Crystal  Space group  Theory  Remark  Result  expt.
crystalline HfTa/amorphous ZrO2 stack, interfacial oxygen 7 nm⁻²  -  DFT-r2SCAN  a learned potential made the glass; this method failed its lab check  effective work function 3.536 eV  -
CuGaS2  No. 122  dielectric-dependent hybrid r2SCAN  -  calculated band gap with spin-orbit coupling 2.31 eV  band gap 2.4 eV
tetragonal Si3Ge (112) [diamond structure (110)] contacted by hexagonal MnAs (10-10)  -  r2SCAN+rVV10 with HSE06 band edges  this method failed a lab check: a barrier's change between two metals on one substrate  electron barrier 0.41 eV; hole barrier 0.42 eV  -
P-3m1 Ag2BaS2(0001) on R-3c Ga2O3(0001)  -  r2SCAN+rVV10  -  work of separation 1.00 J/m²; shortest distance across 2.41 Å; interface dipole -1.35 eV  -
2D heterostructure MgPSe3/GaTe  -  r2SCAN+rVV10 with HSE06 band edges  -  electron barrier from the lower sheet into the upper -0.056 eV  -
tetragonal CuInS2 (103)/tetragonal AgAlS2 (103)  -  DFT-HSE06  not checked against measurements  valence offset (film less substrate) 0.87 eV; conduction offset (film less substrate) -1.13 eV  -
Ag (111)–GaS monolayer interface  -  r2SCAN+rVV10 with HSE06 band edges  this method failed a lab check: a barrier's change between two contacts, against spectra  electron barrier 0.486 eV; hole barrier 2.789 eV  -
TiW on amorphous ZrO2  -  r2SCAN with HSE06 band edges  a learned potential made the glass; doubtful  hole barrier 4.191 eV  -
AlGaAs2 (110) with a RhSb overlayer  -  r2SCAN with HSE06 band edges  this method failed its lab check  electron barrier 1.19 eV; hole barrier 0.55 eV  -
cubic InP (110)/cubic CdS (110) stack  -  r2SCAN+rVV10  -  work of separation 1.40 J/m²; shortest distance across 2.52 Å; interface dipole -0.20 eV  -
orthorhombic YSi (010)/monoclinic Bi2Se3O10 (110) stack  -  r2SCAN+rVV10  this method failed a lab check: work of separation  work of separation 2.18 J/m²  -
β-(AlxGa1−x)2O3 (x = 0.125)–β-Al1.25In0.5Ga0.25O3 heterointerface on β-Ga2O3(010)  -  a dielectric-dependent hybrid + SOC  -  electron barrier from the first layer into the second 0.185 eV; calculated first layer's gap 5.240 eV; calculated second layer's gap 5.590 eV  -